1. Mn3FeNi2 (space group P4/mmm): PBEsol+SOC (remark: doubtful: the cells may be in different spin or electronic states, so their differences needn't come from the stated change) net magnetization 2.4 μ_B/atom
2. MgMn3STe3 (space group Amm2): PBEsol+SOC (remark: not the ground state) net magnetization 1.9 μ_B/atom